DFT results

monoclinic AgMnF4·4H2O (No. 11) by r2SCAN+U+rVV10 -> saturation magnetization 0.28 T
tetragonal ScSrBaO4 (No. 107) by r2SCAN meta-GGA -> saturation magnetization 0.11 T, Fermi-level spin polarization -100 %
rhombohedral PaFeNi2O6 (No. 146) by r2SCAN+U -> saturation magnetization 0.51 T
monoclinic Mn5Ge3Br16 (No. 8) by r2SCAN+U+rVV10 -> saturation magnetization 0.087 T